compound; symmetry; case; functional; result
Rh₅Sn(010) slab; #12; 5.8 Å thick; vdW-DF-cx; work function φ 5.07 eV
Cu₂O₃Sr; #65; Sc_Cu, substitution level 1/12; PBEsol; DOS within ~0.4 eV of EF 0.306 states/eV per atom
AuCuSr₂; #11; Na_Sr (next to 3 Au and 4 Cu), substitution level 1/16; PET-MAD-S 1.6 (machine-learned potential); energy of substitution 0.73 eV
WPd2Ag; P4/mmm; Au substituting for Ag, 12.5% Au; HSE06; DOS within ~0.4 eV of EF 0.415 states/eV per atom